Calculated properties

compound, theory, Hf-Cl distance to the leaving ligand in the reactant [Å], total Wiberg-Mayer bond order to the leaving ligand, relaxed force constant of the bond that breaks [N/m], Bader charge on the leaving ligand in the reactant [e], electronic dissociation energy to unrelaxed fragments [kJ/mol]
the gas-phase reaction Hf(SiH3)Cl3 → Hf(SiH3)Cl2 + Cl, PBE0-D3(BJ), 2.300, 1.10, 259, -0.61, 546
gas-phase reaction HfCl(NMe2)3 → Hf(NMe2)3 + Cl, PBE0-D3(BJ), 2.390, 0.83, 194, -0.72, 556
gas-phase reaction HfCl3(OtBu) → HfCl2(OtBu) + Cl, PBE0-D3(BJ), 2.329, 0.99, 241, -0.65, 538
gas-phase reaction HfCl(OiPr)3 → Hf(OiPr)3 + Cl, PBE0-D3(BJ), 2.375, 0.87, 210, -0.70, 541